Simulation summary

When Ca4ZnO5 [I4] is calculated with DFT-r2SCAN, the static dielectric constant is 21.8.
When Ba2CdB6O12 [R-3] is calculated with DFT-r2SCAN, the static dielectric constant is 7.4.